DFT results

formula	symmetry	case	theory	remark	M_tot per cell [Bohr magnetons]	maximum site-projected spin moment [Bohr magnetons]
CsBiO₂	C2/c	neutral Cu interstitial (Cuᵢ), 32-atom supercell	r2SCAN	-	1	0.192
MgZn₂Se₃	I4̄m2	Cu dopant on a Mg site (Cu(Mg)), dopant: Cu, 20%	r2SCAN	-	1	0.321
Ba₂MgB₂O₆	R3̄m	Cl dopant on an O site (Cl(O)), substituted fraction x = 1/24	r2SCAN	-	1	0.150
Cs₄ZnAs₂	R3̄m	neutral Cs-site vacancy (V(Cs)) (4-fold site), 28-atom supercell	r2SCAN	doubtful	0.248	0.015
post-perovskite sodium zinc fluoride	-	neutral H interstitial (Hᵢ), 30-atom supercell	PBEsol	doubtful	0.193	0.032
zirconium tungstate	Pmn2₁	Cl dopant on an O site (Cl(O)) (site 4 of 6), substituted fraction x = 1/32	r2SCAN	-	1	0.377
Ti3Pt3GeSi2	Imm2	neutral Ge vacancy, 36-atom cell	PBEsol	doubtful: the moment doesn't fit the electron count, so bands are partly filled on this k-mesh	0.889	0.144
Cd₄Hg₃Te₇	C2	vanadium dopant on a Cd site (site 3 of 4), substituted fraction x = 1/8	LDA	doubtful: the moment doesn't fit the electron count, so bands are partly filled on this k-mesh	2.833	2.833